At the r2SCAN level, the (101) surface plane of CuHg2GaS4 (I-4) (top layer half a layer of S, then Hg, S and Ga and, on the other side, top layer half a layer of S, then Hg, S and Cu) shows a surface energy averaged over both terminations of 0.54 J/m^2 and an average of the principal surface stresses (mean of both faces, tension positive) of -0.1 N/m.
At the r2SCAN with HSE06 band edges level, interstitial Nb in scheelite LuNbO4 (I41/a) shows a number of unpaired electrons in the +5 charge state of 0.00, a number of unpaired electrons in the +4 charge state of 1, a number of unpaired electrons in the +3 charge state of 0.00, a number of unpaired electrons in the +2 charge state of 1, a number of unpaired electrons in the +1 charge state of 0.00 and a number of unpaired electrons in the 0 charge state of 1.
At the r2SCAN+rVV10 level, the (001) surface plane of C12H12Cl4Cu2N6 (C2/c) (top layer H, then CH, H (out of CuH), C (out of C2H), C, Cl, N, C, CH (out of C2H), Cu (out of CuH), C and NH2Cl) shows an atom-projected moment m of the Cu atoms closest to the surface of 0.57 Bohr magnetons.
At the HSE06 level, a nitrogen substitutional on oxygen (N_O) in orthorhombic SrSnO3 (Pnma) (crystallographic site 8d, x/a = 0.22, y/b = 0.54, z/c = 0.72) shows an E(+1/0) - E_VBM of 1.29 eV, a donor ionization energy (+1/0) of 2.24 eV, an acceptor ionization energy (0/-1) of 2.35 eV and an E_CBM - E(0/-1) of 1.18 eV.
At the r2SCAN level, the (100) surface plane of GaMo4Se8 (F-43m) (top layer 4 Se, then 2 Mo) shows a calculated electronic band gap of the surface of 0.29 eV.
According to HSE06, the (011) surface plane of Ba4ZrN4 (P-1) (top layer Ba, then Ba and N, from the bulk band edges) (remark: The ionisation energy lies outside the usual range, so it may be wrong) has a VBM depth below vacuum of 1.91 eV.
According to HSE06, the (132) surface plane of MgZn2S3 (Imm2) (top layer MgZn2S3, then MgZn2S3, from the bulk band edges) has a VBM depth below vacuum of 6.91 eV.
At the HSE06 level, the (110) surface plane of Sr5Cu2O8 (I4/mmm) (top layer half a layer of Sr, then 4 O, from the bulk band edges) (remark: The ionisation energy lies outside the usual range, so it may be wrong) shows a VBM depth below vacuum of 1.54 eV.
According to r2SCAN+rVV10 with HSE06 band edges, niobium on the lithium site (Nb_Li) in LiNbCl6 (R-3) (remark: further charges may be stable; The perfect crystal gains by a distortion that a defect or a carrier set off in another calculation, so it is probably unstable at 0 K, and these numbers are for the undistorted form) has an E(+4/+3) - E_VBM of 2.27 eV, an E_CBM - E(+4/+3) of 0.85 eV, an E(+3/+2) - E_VBM of 2.53 eV and an E_CBM - E(+3/+2) of 0.60 eV.
At the HSE06 level, a fluorine substitutional on sulfur (F_S) in stannite Cu2ZnSiS4 (I-42m) shows an E(+1/-1) - E_VBM of 1.81 eV and an E_CBM - E(+1/-1) of 0.74 eV.
According to r2SCAN+rVV10, the (110) surface plane of Sn2WO5 (P21/c) (top layer SnO, then O, half a layer of Sn2O2 and SnWO) has an outward shift δz of outer O atoms with respect to mid-slab of -0.10 Å and an outward shift δz of outer Sn atoms with respect to mid-slab of -0.12 Å.
According to r2SCAN+rVV10 with HSE06 band edges, a vacancy on the chlorine sublattice (V_Cl) in C3H4BN2Cl3 (P-1) (2i site, fractional coordinates 0.26, 0.25, 0.94, in equilibrium with the competing phases the host would decompose into) has a charge-state +1 formation energy (EF at the VB maximum) of -0.27 eV, a charge-state 0 formation energy (EF at the VB maximum) of 2.98 eV and a charge-state -1 formation energy (EF at the VB maximum) of 5.45 eV.
At the r2SCAN level, the (101) surface plane of UTeS (Pnma) (top layer Te, then U) shows an outward shift δz of outer Te atoms with respect to mid-slab of 0.24 Å.
According to r2SCAN, the (10-11) surface of delta-WN (P-6m2) (ending in N over W and, on the other side, ending in W over N) has a surface energy averaged over both terminations of 1.57 J/m^2 and an average of the principal surface stresses (mean of both faces, tension positive) of 4.7 N/m.
According to r2SCAN on a learned potential's paths, Ti migration by the vacancy mechanism in MoSi2-type Ti2Pd (I4/mmm) (path: the easiest) has a migration barrier of 0.66 eV.
According to r2SCAN with HSE06 band edges, indium on the platinum site (In_Pt) in PtIn6Ge2O9 (Fm-3m) has a number of unpaired electrons in the +3 charge state of 0.00, a number of unpaired electrons in the +2 charge state of 1, a number of unpaired electrons in the +1 charge state of 2, a number of unpaired electrons in the 0 charge state of 1 and a number of unpaired electrons in the -1 charge state of 0.00.
According to r2SCAN+rVV10 with HSE06 band edges, interstitial antimony (Sb_i) in ordered In0.5Al0.5Sb (I-42d) (under the most favorable growth conditions for the defect) (remark: further charges may be stable) has a formation energy with the Fermi level at midgap of 2.95 eV.
According to r2SCAN, the (40-1) surface plane of Cu2TiS3 (C2/m) (top layer CuS, then S) has an isotropic part of the surface stress tensor (positive for tension) of 0.2 N/m.
At the DD-RSH-CAM level, the hydrogen interstitial (H_i) in scheelite-type YTaO4 shows an E(+1/-1) - E_VBM of 5.00 eV and an E_CBM - E(+1/-1) of 2.36 eV.
According to HSE06, the hydrogen interstitial (H_i) in SiS2 (P21/c) has an E(+1/-1) - E_VBM of 2.42 eV and an E_CBM - E(+1/-1) of 1.66 eV.
At the r2SCAN with HSE06 band edges level, interstitial oxygen (O_i) in ordered Sr0.25Ca0.75O (Pm-3m) (under the most favorable growth conditions for the defect) (remark: further charges may be stable) shows a formation energy with the Fermi level at midgap of 1.96 eV.
According to HSE06, Mg on In's site in Ba3In2P4 (C2/c) has an E(+1/-1) - E_VBM of 0.22 eV and an E_CBM - E(+1/-1) of 1.60 eV.
At the r2SCAN level, the (210) surface plane of TiCuSi (Pnma) (top layer Si, then Ti) shows a specific surface energy of 1.78 J/m^2.
According to r2SCAN, the (110) surface of MgGa2O4 (P4122) (ending in half a plane of Ga over MgGaO4 and Ga, from the bulk band edges) has a VBM depth below vacuum of 6.81 eV.